Simulation summary

## MgSe2 (Pnnm), at 300 K
r²SCAN results
phonon frequency below which 50% of the heat is carried: 62 cm-1
phonon frequency below which 90% of the heat is carried: 107 cm-1

## Nb₅Ni₄P₄ (I4/m)
r²SCAN results
EPC constant λ: 0.28
proportion of the total e-ph coupling strength λ carried by the three lowest-lying branches: 11 %
SC transition temperature (Tc): 0.00 K
Tc^aniso: 0.00 K
electronic heat capacity coefficient renormalised by electron-phonon coupling: 16 mJ/(K² mol of formula units)
D(EF) including both spins: 0.41 per eV per atom

## Ba₃Sc₂H₂O₅ (I4/mmm), evaluated at temperature T = 600 K
r²SCAN results
median mean free path of heat-carrying phonons: 30 nm
median heat-carrier speed: 2.6 km s⁻¹
median lifetime of heat-carrying phonons: 9.3 ps

## BaAgScSeS₂ (Cmcm)
HSE06 results
high-frequency relative permittivity: 6.34
refractive index: 2.52
optical birefringence: 0.224
normal-incidence reflectance below the band gap: 0.186
αel: 22.0 Å³ per formula unit

## Ag₂InAsS₄ (P1)
r²SCAN results
remark: signs depend on the cell's orientation
piezoelectric strain constant d11: 41.6 pC/N
piezoelectric strain constant d12: -32.0 pC/N
piezoelectric strain constant d13: -1.0 pC/N
piezoelectric strain constant d14: 41.6 pC/N
piezoelectric strain constant d15: 68.6 pC/N
piezoelectric strain constant d16: 30.4 pC/N

## MgSn₅Te₆ (C2/m), evaluated at temperature T = 300 K
r²SCAN+rVV10 results
lattice contribution to the thermal conductivity: 1.2 W/m-K
lattice thermal conductivity without isotope scattering: 1.2 W/m-K
phonon thermal conductivity κph in grains of size 100 nm: 1.1 W/m-K
thermal diffusivity due to phonons: 0.93 mm²/s
volumetric heat capacity at constant volume: 1.32 MJ/(m³ K)
heat-capacity-weighted mean anharmonic linewidth relative to frequency (%): 6.8

## cubic zirconium oxysulfide, p-type transport
r²SCAN + SOC results
Seebeck coefficient at 300 K and a carrier concentration of 1e+18 cm⁻³: 556 μV K⁻¹
Seebeck coefficient at 300 K and a carrier concentration of 1e+19 cm⁻³: 359 μV K⁻¹
Seebeck coefficient at 300 K and a carrier concentration of 1e+20 cm⁻³: 179 μV K⁻¹
Seebeck coefficient at 300 K and a carrier concentration of 1e+21 cm⁻³: 70 μV K⁻¹

## LaAu₃(CN)₆·3H₂O (P6₃/mcm)
r²SCAN+rVV10 results
maximum phonon frequency: 3660 cm-1
phonon band center: 747 cm-1
Debye temperature from the mean phonon frequency: 1434 K
maximum phonon gap width Δω_max: 1347 cm-1
zero-point energy correction: 139.0 meV/atom
specific heat cv at 298 K: 0.445 J/g·K